We ran r2SCAN on LiOScSe [I-4m2] and found that its conduction-band effective mass parallel to the ab plane is 0.75 m_0. When ordered Ba0.5Sr0.5RuO4 [R-3] is calculated with r2SCAN, the conduction-band effective mass parallel to the ab plane is 11 m_0. When Tb(CH3ON)2(HCO2)3 [C2] is calculated with r2SCAN, the electron effective mass me* along the b direction is 3.3 m_0, the electron effective mass along c is 16 m_0 and the me* (⊥ bc) is 28 m_0. We ran r2SCAN+rVV10 on C8H24InPSi2 [P-1] and found that its effective mass of electrons at an angle of 17° to [011] is 0.52 m_0, its effective mass of electrons at an angle of 25° to [1−11] is 0.59 m_0 and its effective mass of electrons at an angle of 17° to [10−1] is 0.65 m_0. When La3BiO7 [Cmcm] is calculated with r2SCAN, the electron effective mass along a is 0.53 m_0, the electron effective mass me* along the b direction is 0.91 m_0 and the electron effective mass along c is 1.1 m_0. When NaAg2AsO4 [I-42m] is calculated with r2SCAN, the conduction-band effective mass parallel to the ab plane is 0.35 m_0 and the electron effective mass along c is 0.34 m_0. When Ba2Cu2HgO6Sr [P4/mmm] is calculated with r2SCAN, the conduction-band effective mass parallel to the ab plane is 0.59 m_0 and the electron effective mass along c is 30 m_0. We ran r2SCAN on Ca2CuS5U [Cmc21] and found that its electron effective mass along c is 10 m_0, its electron effective mass along a is 11 m_0 and its electron effective mass me* along the b direction is 24 m_0. When FRb3S [P4/mbm] is calculated with r2SCAN+rVV10, the conduction-band effective mass parallel to the ab plane is 0.34 m_0 and the electron effective mass along c is 0.33 m_0. When CuF4Hg [I4/mcm] is calculated with r2SCAN, the conduction-band effective mass parallel to the ab plane is 0.47 m_0 and the electron effective mass along c is 0.49 m_0. We ran r2SCAN on BaMg2N2 [I4/mmm] and found that its conduction-band effective mass parallel to the ab plane is 0.47 m_0 and its electron effective mass along c is 7.7 m_0. When CsF4 [P21/c] is calculated with r2SCAN, the electron effective mass me* along the b direction is 7.9 m_0. When CuEr2O14S2Te2 [P-1] is calculated with r2SCAN, the effective electron mass at 15° to the a* axis is 39 m_0. We ran r2SCAN+rVV10 on Ag2Cl6HgNa2 [C2/m] and found that its effective mass of electrons at an angle of 6° to [101] is 0.46 m_0, its effective mass of electrons at an angle of 7° to [10−1] is 0.58 m_0 and its electron effective mass me* along the b direction is 0.59 m_0. We ran r2SCAN on Sr3Ce3NpN8 [R-3m] and found that its conduction-band effective mass parallel to the ab plane is 26 m_0 and its electron effective mass along c is 22 m_0. When Cl4CsF [C2/m] is calculated with r2SCAN+rVV10, the [101]-direction electron mass is 0.22 m_0 and the electron effective mass me* along the b direction is 28 m_0. When LaLiOS [P4/nmm] is calculated with r2SCAN, the conduction-band effective mass parallel to the ab plane is 0.55 m_0 and the electron effective mass along c is 2.7 m_0. We ran r2SCAN+rVV10 on C6H6CaCl2N2O [Pc] and found that its electron effective mass in a direction tilted 2 degrees from the perpendicular to the ab plane is 1.6 m_0, its effective electron mass at 2° to the a direction is 3.3 m_0 and its electron effective mass me* along the b direction is 12 m_0. We ran r2SCAN+rVV10 on C5HN7 [P21/c] and found that its effective mass of electrons at an angle of 15° to [101] is 1.2 m_0, its effective mass of electrons at an angle of 2° to [10−1] is 6.4 m_0 and its electron effective mass me* along the b direction is 9.1 m_0. When FeGaNd3Se7 [P63] is calculated with r2SCAN, the electron effective mass along c is 2.0 m_0. When BaAlF5 [C2/c] is calculated with r2SCAN, the effective mass of electrons at an angle of 18° to [10−1] is 0.76 m_0, the effective mass of electrons at an angle of 18° to [101] is 0.99 m_0 and the electron effective mass me* along the b direction is 1.1 m_0. We ran r2SCAN on CsNa2NbO4 [I-42m] and found that its conduction-band effective mass parallel to the ab plane is 0.61 m_0 and its electron effective mass along c is 0.68 m_0. We ran r2SCAN+U on F6KMoSn [P3] and found that its conduction-band effective mass parallel to the ab plane is 0.88 m_0 and its electron effective mass along c is 1.5 m_0. We ran r2SCAN+rVV10 on C28H28N2NiO2S4 [P-1] and found that its effective electron mass at 2° to the a direction is 5.0 m_0 and its effective electron mass along a direction 9° from [010] is 16 m_0.